Computed values

| compound | method | remark | rate per path of hopping in the second easiest direction (25 °C) [s⁻¹] | rate per path of hopping in the second easiest direction (100 °C) [s⁻¹] | rate per path of hopping in the second easiest direction (250 °C) [s⁻¹] | rate per path of hopping in the second easiest direction (400 °C) [s⁻¹] |
|---|---|---|---|---|---|---|
| a single Al adatom on Cu(110) under 1.5% of biaxial tension | transition-state theory on r2SCAN+rVV10 | not checked against measurements | 4.4e-07 | 0.0031 | 73 | 20000 |
| lone Ge atom adsorbed on H-covered Si(100)-2×1 (two H per dimer, one on each Si atom) | transition-state theory on PBEsol | the same calculation in r2SCAN+rVV10 missed its lab check on barriers; the prefactor is assumed, and may be tenfold off | 0.00014 | 0.39 | 3500 | 590000 |
| single In atom adsorbed on Mo(211) | transition-state theory on RPBE with r2SCAN+rVV10's prefactor | the same calculation in r2SCAN+rVV10 missed its lab check on barriers | 2e-05 | 0.062 | 600 | 96000 |